{"formula": "Ga2In2Te5Se", "sg": "P1", "xc": "HSE06", "cell volume per atom [A^3/atom]": 33.3}
{"formula": "RhAg3Pd2", "sg": "P4/mmm", "xc": "r2SCAN-L", "magnetization M [μB per atom]": 0.14}
{"formula": "Mn2CoPb", "sg": "F-43m", "xc": "r2SCAN", "cell volume per atom [A^3/atom]": 15.8}
{"formula": "WTaPd4", "sg": "P4/mmm", "xc": "PET-OMat-S (machine-learned potential)", "formation energy [eV atom⁻¹]": -0.21}
{"formula": "Rb3K2CuAsP", "sg": "R-3m", "case": "R-3m order with 100% unlike pairs", "xc": "PBEsol", "shear sound speed (polycrystalline) [km s⁻¹]": 1.635, "Debye characteristic temperature from elastic data [K]": 173.0}
{"formula": "Cs4CrGeBr12", "sg": "R-3m", "case": "+3% uniaxial deformation along [0001]", "xc": "CHGNet 0.3.0 (machine-learned potential)", "energy relative to the unstrained structure [meV/atom]": 0.960, "uniaxial stress σ (positive in tension) [GPa]": 0.275}
{"formula": "Sn2Pb3Se2Te3", "sg": "Imm2", "xc": "PET-OMAD-S (machine-learned potential)", "formation energy [eV atom⁻¹]": -0.39}
{"formula": "C2Cl4N3P", "sg": "Cmcm", "case": "ε_biax = +1.5% in the (010) plane, all other strains zero", "xc": "HSE06+D3", "calculated minimum direct energy gap [eV]": 4.995, "energy relative to the unstrained structure [meV/atom]": 0.111, "average in-plane stress (tensile positive) [GPa]": 0.214}
{"formula": "In2Sb2Al3As7", "sg": "R3m", "xc": "PBEsol", "cell volume per atom [A^3/atom]": 27.2}
{"formula": "Ga2SbPAs2", "sg": "P3m1", "case": "at the lattice parameters of Ga2AlPAs2", "xc": "PBEsol", "density of states within about 0.4 eV of the Fermi energy [states/eV per atom]": 0.240}
{"formula": "HfRhIn5", "sg": "P4/mmm", "xc": "TPSS", "optical reflectivity at a wavelength of 589 nm [%]": 54.86, "index of refraction at 589 nm": 3.272, "extinction coefficient at 589 nm": 3.278, "index of refraction at 193 nm": 0.744, "extinction coefficient at 193 nm": 2.370}
{"formula": "Ga5AlP2As4", "sg": "Pmm2", "case": "sheared by +5.4% between the [010] and [001] axes", "xc": "HSE06@PBE", "calculated minimum direct energy gap [eV]": 1.638}